DFT results

According to MS2, Rb4Ge(P2Se6)2 in Pca21 has a calculated E<sub>g</sub>^dir of 1.85 eV.

At the PBE0 level, rhombohedral Na<sub>3</sub>Li(SO<sub>4</sub>)<sub>2</sub>·6H<sub>2</sub>O in R3c shows a calculated E<sub>g</sub>^dir of 7.78 eV.

According to HSE06+D3, orthorhombic LaFeO<sub>3</sub> in Pnma has a calculated E<sub>g</sub>^dir of 3.64 eV.

At the G₀W₀@HSE06 level, normal spinel MgAl<sub>2</sub>O<sub>4</sub> (structure from r2SCAN relaxation) shows a calculated E<sub>g</sub>^dir of 9.13 eV.

According to vdW-DF2, orthorhombic TlPbI<sub>3</sub> in Cmcm has a calculated E<sub>g</sub>^dir of 2.04 eV. In the lab, TlPbI3 (Cmcm) shows a band gap of 2.3 eV.

At the DFT-LDA level, monoclinic BiCdO<sub>2</sub>Cl in P2<sub>1</sub>/m shows a calculated E<sub>g</sub>^dir of 3.19 eV.

According to PBE0, rhombohedral NaYbS<sub>2</sub> in R-3m has a calculated E<sub>g</sub>^dir of 3.02 eV.

According to QSGW with the vertex, Rh2O3 in R-3c (on the r2SCAN structure) has a calculated E<sub>g</sub>^dir of 2.25 eV. In experiments on Rh2O3 (III, Pbca), the band gap is 1.2 eV.

According to G₀W₀@HSE06, CsCl-type CsAu in Pm-3m (on the r2SCAN structure) has a calculated E<sub>g</sub>^dir of 3.03 eV.

According to PBE0, dimorphite (As<sub>4</sub>S<sub>3</sub>) (remark: it relaxed far from the starting structure) has a calculated E<sub>g</sub>^dir of 3.98 eV.

According to r2SCAN meta-GGA, α-Na2B4O7 in P-1 has a calculated E<sub>g</sub>^dir of 5.32 eV.

According to PBE0, HgSb4S8 in C2/c has a calculated E<sub>g</sub>^dir of 3.20 eV.